DFT results

BaVO(H₂PO₄)(PO₄)·H₂O (No. 14) was studied in r2SCAN+U, where its electron m* (∥ b) equals 14 mₑ.
BaErF₅ (No. 15) was studied in r²SCAN, where its mh* normal to the bc plane equals 3.5 mₑ, its hole effective mass along c equals 7.6 mₑ and its effective mass of holes in the b direction equals 20 mₑ.
Zr₂Ru₅GeB₂ (No. 127) was studied in r²SCAN, where its mean atomic volume equals 13.3 A^3/atom.
Within r2SCAN shifted to the HSE06 gap, BaMoON₂ (No. 20) is found to have a computed absorption onset relative to the band gap of 0.23 eV, a direct absorption edge (α = 10 μm⁻¹) of 2.71 eV, an optical absorption coefficient for vertical transitions at a wavelength of 589 nm of 1.1 per μm and an ideal PCE at 0.5 μm absorber thickness (direct transitions only) of 18.9 %.
Rb₂Y₂NpS₆ (No. 12) was studied in r2SCAN+rVV10, where its 4p orbital population per Rb atom (occupied states) equals 6.0, its mean energy of the filled rubidium 4p states measured from the valence band edge equals -10.37 eV, its 4d orbital population per Y atom (occupied states) equals 1.7, its 6d orbital population per Np atom (occupied states) equals 2.3, its 5f orbital population per Np atom (occupied states) equals 3.9 and its mean energy of the filled neptunium 5f states measured from the valence band edge equals -0.52 eV.
Within r²SCAN, LaMg2AuGe (I4mm) is found to have a plasma frequency ωp of 3.38 eV, a Fermi-surface rms average of vF of 5.80 ×10⁵ m/s, a ρ·λ of 25.9 ×10⁻¹⁶ Ω m², a min. plasma freq. of 1.62 eV, a maximum plasma frequency of 3.98 eV and a best-axis ρλ of 19.0 ×10⁻¹⁶ Ω m².
Tl₂CaPbO₆ (No. 146) was studied in r²SCAN, where its formation enthalpy equals -1.35 eV per atom.
Within r2SCAN+U, Na₂AgCeBr₆ (No. 5) is found to have a net magnetization of 0.10 Bohr magnetons per atom.